Crystal; System; Theory; Result
gas-phase ligand exchange ZnCl2 + SiH3N(CH3)2 → Zn(N(CH3)2)Cl + SiH3Cl; -; ωB97X-D3(BJ); "distance between the newly bonded Zn and N atoms in the first product 1.80 Å; BO_Mayer(Zn–N) of the new bond in product 1 1.05; partial atomic charge (Hirshfeld) on Zn in product 1 0.55 e; Si-Cl distance (new bond, second product) 2.05 Å; Mayer bond order (MBO) of the newly formed Si–Cl bond in the second product 1.13; Hirshfeld (stockholder) charge on the second product's Si atom 0.34 e"
gaseous Zn(NEtMe); name: (ethylmethylamido)zinc; ωB97X-D3(BJ); r(Zn-N) 1.859 Å
transition state of the gas-phase ligand exchange SiH3N(CH3)2 + Zn(C2H5)2 → SiH3CH2CH3 + Zn(N(CH3)2)(C2H5); reaction path with 2S+1 = 1; ωB97X-D3(BJ); "incipient Zn–N bond distance 2.01 Å; Mayer bond order of the forming Zn-N bond 0.46"
gaseous Zn(NHMe)⁻; singlet, anion of: (methylamido)zinc; ωB97X-D3(BJ); r(Zn-N) 1.998 Å
the gas-phase protolysis Zn(C2H5)2 + HN(CH3)2 → Zn(N(CH3)2)(C2H5) + C2H6; -; ωB97X-D3(BJ); "distance between the newly bonded Zn and N atoms in the first product 1.82 Å; BO_Mayer(Zn–N) of the new bond in product 1 0.98; partial atomic charge (Hirshfeld) on Zn in product 1 0.50 e; H-C distance (new bond, second product) 1.10 Å; Mayer bond order (MBO) of the newly formed H–C bond in the second product 0.98"
gaseous Zn(NCO)2; name: bis(isocyanato)zinc; ωB97X-D3(BJ); "Zn(center)–N(ligand) distance 1.784 Å; angle N-Zn-N 177 degrees"
gaseous Zn(nacnac)2; nacnac: N,N'-dimethyl-2,4-pentanediiminato; PBE0-D3(BJ); "Zn-N bond length (central atom to ligand) 1.974 Å; IAO partial charge of the central Zn atom 1.46 e; QTAIM atomic charge q(Zn) at the central atom 1.21 e"
gas-phase proton-transfer reaction Zn(CH3)2 + N2H4 → Zn(NH2NH)(CH3) + CH4; -; ωB97X-D3(BJ); "distance between the newly bonded Zn and N atoms in the first product 1.82 Å; BO_Mayer(Zn–N) of the new bond in product 1 0.99; partial atomic charge (Hirshfeld) on Zn in product 1 0.51 e; H-C distance (new bond, second product) 1.10 Å; Mayer bond order (MBO) of the newly formed H–C bond in the second product 1.00"